Formula & Symmetry & Theory & Magnetization M [μB per atom] \\
\hline
Ra$_2$Ba$_3$Ge$_3$ & I4cm & DFT (r2SCAN) & 0.00 \\
Sr(ClO$_2$)(IO$_3$) & Cm & DFT (r2SCAN) & 0.00 \\
Na$_2$SbO(PO$_4$) & P4/nmm & DFT (r2SCAN) & 0.00 \\
AgPb2SbTe4 & Cmmm & r2SCAN+rVV10 & 0.00 \\
Y2ThH9 & Immm & DFT (r2SCAN) & 0.00 \\
TlZn(CN)3 & R-3c & DFT (r2SCAN) & 0.00 \\
CsTaF$_6$ (cesium hexafluorotantalate) & R$\bar{3}$ & DFT (r2SCAN) & 0.00 \\
NaCa$_3$SbO$_6$ & C2 & DFT (r2SCAN) & 0.00 \\
SrScN$_2$ & R$\bar{3}$m & DFT (r2SCAN) & 0.24 \\
La$_2$GaI$_2$ & P$\bar{3}$m1 & r2SCAN+rVV10 & 0.00 \\
Rb2AgPdI5 & P4/mmm & r2SCAN+rVV10 & 0.00 \\
Tl$_3$OBr & Pnma & DFT (r2SCAN) & 0.00 \\
pyrite-type palladium diarsenide & - & r2SCAN+rVV10 & 0.00 \\
SbN$_2$F$_7$ & Cm & r2SCAN+D4 & 0.00 \\
MgSn$_3$SbTe$_3$ & Pm$\bar{3}$m & DFT (r2SCAN) & 0.00 \\
NbO(PO$_4$) (niobium oxyphosphate) & P4$_2$/mbc & DFT (r2SCAN) & 0.00 \\